Simulation summary

* GaAlNAs (space group P3m1), on the lattice of GaAlNP: LAK density of states within about 0.2 eV of the Fermi energy 0.062 states/eV per atom
* B2 RuAl (space group Pm-3m): LDA density of states within about 0.2 eV of the Fermi energy 0.808 states/eV per atom, Fermi velocity averaged over the Fermi surface 5.499 10⁵ m/s